Calculated properties

| Formula | Symmetry | Case | Theory | Remark | Result |
|---|---|---|---|---|---|
| trigonal Ti2N2S | P-3m1, no. 164 | with the lattice vectors of Hf2N2S | LDA | - | density of states within about 0.2 eV of the Fermi level 0.121 states/eV per atom |
| 1T-NbTe2 | P-3m1 | - | optB86b-vdW | - | density of states within about 0.2 eV of the Fermi level 0.688 states/eV per atom; mean Fermi velocity 4.307 10⁵ m/s |
| rhombohedral ordered Ga0.5In0.5As0.25Sb0.75 | R3m, no. 160 | - | PBEsol | - | density of states within about 0.2 eV of the Fermi level 0.075 states/eV per atom |
| tetragonal RhNi2Ag3 | P4/mmm, no. 123 | with the lattice vectors of RhNi2Zn3 | r2SCAN | - | density of states within about 0.2 eV of the Fermi level 1.011 states/eV per atom; spin polarisation near the Fermi level -68.38 %; largest spin moment on one atom 0.693 μB |
| hexagonal ordered Ti3Ge0.5Si0.5 | P-6m2, no. 187 | - | WC | - | density of states within about 0.2 eV of the Fermi level 0.877 states/eV per atom |
| monoclinic ordered Zr2PSe1.5S0.5 | Pm, no. 6 | uniaxial strain ∥ [100]: -2.25% | r2SCAN | doubtful | density of states within about 0.2 eV of the Fermi level 0.327 states/eV per atom |
| hexagonal HfWSe2Te2 | P-6m2, no. 187 | with the lattice vectors of VWSe2Te2 | HSE06 | - | density of states within about 0.2 eV of the Fermi level 0.460 states/eV per atom |
| Ti2NiPt | P4mm | - | LDA | - | density of states within about 0.2 eV of the Fermi level 1.112 states/eV per atom; mean Fermi velocity 2.538 10⁵ m/s |